Simulation summary

Task: estimate the r2SCAN+U result for YCrTeO6 [P-31c].
Answer: absolute local spin moment on Cr including SOC 2.42 Bohr magnetons

Q: What does DFT-r2SCAN give for cubic perovskite RbHgF3?
A: The high-frequency dielectric constant is 2.76, the refractive index is 1.66, the birefringence is 0.000, the below-bandgap Fresnel reflectance is 0.062, the optical polarizability is 8.26 Å³ per formula unit and the largest ωLO among the polar modes is 447 cm-1.

Q: What does DFT-r2SCAN give for monoclinic SrTaF7 [No. 11] (temperature: 300 K)?
A: The lattice component of thermal conductivity (κl) is 1.1 W/(m K), the isotope-pure lattice thermal conductivity (LTC) is 1.1 W/(m K), the phonon thermal conductivity κph in grains of size 100 nm is 1.0 W/(m K), the phononic thermal diffusivity is 0.43 mm²/s, the isochoric heat capacity per unit volume is 2.62 MJ/(m³ K) and the heat-capacity-weighted phonon–phonon linewidth in per cent of frequency is 5.3.

Task: estimate the r2SCAN+rVV10 result for tetragonal Tl4CdI6 [No. 128].
Answer: 1D u_rms(Tl) at 0 K 0.050 Å, 1D u_rms(Cd) at 0 K 0.052 Å and 1D u_rms(I) at 0 K 0.048 Å